Formula	Symmetry	Case	Functional	Remark	Result
ordered SrTa$_{0.5}$Nb$_{0.5}$O$_{3}$	#123	-	TM	-	DOS near E$_{F}$ (about ±0.4 eV) 0.249 states/eV per atom
LiFeMoO$_{4}$Cl	#11	Ag replacing Fe, substituted fraction x = 1/4	PBEsol	-	DOS near E$_{F}$ (about ±0.4 eV) 0.312 states/eV per atom; degree of spin polarisation around E$_{F}$ -99.00 %; net magnetic moment of the simulation cell (spin only) 13 μB; highest spin moment of any atom 3.509 μB
TiTaCr$_{4}$	#216	neutral Cr vacancy, 24 atoms/cell	HSE06	-	DOS near E$_{F}$ (about ±0.4 eV) 0.522 states/eV per atom
TiCr	P63/mmc	V substituting for Cr, 1 in 18	PBEsol	-	DOS near E$_{F}$ (about ±0.4 eV) 1.269 states/eV per atom
MoW$_{2}$ZrS$_{6}$Te$_{2}$	#44	-	rev-vdW-DF2	-	DOS near E$_{F}$ (about ±0.4 eV) 0.442 states/eV per atom
K3ZrNb2O9	P-3m1	neutral K vacancy (site 1 of 2), 30-atom cell	r2SCAN+D3(BJ)+SOC	-	DOS near E$_{F}$ (about ±0.4 eV) 0.466 states/eV per atom
ScRuFe$_{2}$C	#123	neutral Fe vacancy, 30 atoms/cell	r2SCAN	-	DOS near E$_{F}$ (about ±0.4 eV) 0.695 states/eV per atom; degree of spin polarisation around E$_{F}$ -49.45 %; net magnetic moment of the simulation cell (spin only) 19.74 μB; highest spin moment of any atom 2.333 μB
MgAu2Sn	P4/mmm	-	OFR2	-	DOS near E$_{F}$ (about ±0.4 eV) 0.321 states/eV per atom
SrRuRhP2	I-4m2	Zr substituting for Sr, 1 in 5	r2SCAN	-	DOS near E$_{F}$ (about ±0.4 eV) 0.397 states/eV per atom
WTiMo₂S₈	Imm2, orthorhombic	neutral S_Mo defect, periodic cell with 24 atoms	rVV10	-	DOS near E$_{F}$ (about ±0.4 eV) 0.439 states/eV per atom
Mg$_{2}$PdNi	#123	-	HSE06	-	DOS near E$_{F}$ (about ±0.4 eV) 0.275 states/eV per atom
Fe4Co2Pt5Ni5	Amm2	-	r2SCAN	-	DOS near E$_{F}$ (about ±0.4 eV) 0.559 states/eV per atom; degree of spin polarisation around E$_{F}$ -43.58 %; highest spin moment of any atom 3.337 μB
Mg2Ga	P-62m	-	SCAN	-	DOS near E$_{F}$ (about ±0.4 eV) 0.391 states/eV per atom
Mg$_{5}$HfAu$_{6}$	#12	-	LDA	-	DOS near E$_{F}$ (about ±0.4 eV) 0.373 states/eV per atom
Hf$_{3}$Zr$_{4}$N$_{7}$	#146	C replacing N (site 2 of 3), substituted fraction x = 1/14	OFR2	-	DOS near E$_{F}$ (about ±0.4 eV) 0.324 states/eV per atom
VMoNi8	P4/m	-	PBEsol	-	DOS near E$_{F}$ (about ±0.4 eV) 1.217 states/eV per atom; shear modulus (VRH average) 101.0 GPa; VRH-averaged elastic modulus E 266.6 GPa; Γ-point frequency of the computational cell's topmost phonon branch 275.3 1/cm; ΔH$_{mix}$ relative to MoNi$_{4}$ (I4/m) and VNi$_{4}$ (I4/m) 0.468 meV atom⁻¹; Poisson's ratio (Hill) 0.320
BaLaTi$_{2}$O$_{6}$	#123	-	r2SCAN+SOC	-	DOS near E$_{F}$ (about ±0.4 eV) 0.278 states/eV per atom
Ba$_{2}$IrCuO$_{6}$	#225	Ni replacing Cu, substituted fraction x = 1/4	vdW-DF2	-	DOS near E$_{F}$ (about ±0.4 eV) 0.542 states/eV per atom; degree of spin polarisation around E$_{F}$ 21.08 %; net magnetic moment of the simulation cell (spin only) 15.49 μB; highest spin moment of any atom 1.636 μB
YPt$_{2}$Cu	#123	-	vdW-DF3-opt2	-	DOS near E$_{F}$ (about ±0.4 eV) 0.173 states/eV per atom
NiPt	#26	Pd replacing Ni (next to 6 Ni and 6 Pt), substituted fraction x = 1/12	PBEsol	-	DOS near E$_{F}$ (about ±0.4 eV) 1.514 states/eV per atom; degree of spin polarisation around E$_{F}$ -36.15 %; net magnetic moment of the simulation cell (spin only) 9.855 μB; highest spin moment of any atom 0.683 μB
Ni3N	P6322	-	BEEF-vdW	-	DOS near E$_{F}$ (about ±0.4 eV) 0.706 states/eV per atom
Zr$_{5}$Ru$_{6}$Al	#71	neutral Zr vacancy (site 3 of 3), 24 atoms/cell	LDA	-	DOS near E$_{F}$ (about ±0.4 eV) 0.614 states/eV per atom
Ca$_{6}$RuO$_{8}$	#139	neutral O vacancy (5-fold site), 30 atoms/cell	PBEsol	doubtful: the average over energy may be far from the value at the Fermi level itself, and can even change the other way	DOS near E$_{F}$ (about ±0.4 eV) 0.249 states/eV per atom; degree of spin polarisation around E$_{F}$ -91.59 %
ordered Hf$_{0.25}$Ti$_{1.75}$CN	#160	Bi replacing Ti (site 6 of 7), 14.3% Bi-doped	revTPSS	doubtful	DOS near E$_{F}$ (about ±0.4 eV) 0.199 states/eV per atom